DFT results

crystal	case	theory	magnetic moment within the NH's atomic spheres (at 106.51 fs) [μB]
β-Si3N4(0001) with 6.0 F and 6.0 NH per nm²	recoil ejection of NH from the surface, kick 50° from the outward normal at a random open azimuth to the group NH as a whole, which has 2 N-Si bonds to the surface and whose N lies 1.32 Å below the highest atom, 1.50 nm² cell at 0 K, one trajectory after a recoil of 11.63 eV	r²SCAN molecular dynamics	1.26